Calculated properties

| formula | system | functional | result |
|---|---|---|---|
| polar orthorhombic (Pca21) HfO2 with Ba on 6.25% of the cation sites and compensating vacancies on 3.12% of the O sites | clamped to the polar phase's (111) plane at +2% biaxial strain, in its own lowest orientation, one quasi-random Hf30Ba2O62 cell | r2SCAN+rVV10 | Q_Bader(Ba), mean 1.54 e; Q_Bader(Hf), mean 2.72 e; Q_Bader(O), mean -1.37 e |
| antipolar orthorhombic (Pbca) Hf0.5Zr0.5O2 with Ba on 3.12% of the cation sites and compensating vacancies on 1.56% of the O sites | clamped to the polar phase's (111) plane at +1% biaxial strain, in its own lowest orientation, one quasi-random Zr16Hf15BaO63 cell | r2SCAN+rVV10 | Q_Bader(Ba), mean 1.54 e; Q_Bader(Hf), mean 2.73 e; Q_Bader(Zr), mean 2.69 e; Q_Bader(O), mean -1.36 e |
| polar orthorhombic Hf0.5Zr0.5O2 (space group 29) with cation-site Ba at 6.25% and compensating O vacancies on 3.12% of the O sublattice | epitaxially strained to the (001) plane of the polar phase at +2% biaxial strain, in its own lowest-energy orientation, single Hf15Zr15Ba2O62 SQS | r2SCAN+rVV10 | Q_Bader(Ba), mean 1.54 e; Q_Bader(Hf), mean 2.72 e; Q_Bader(Zr), mean 2.67 e; Q_Bader(O), mean -1.35 e |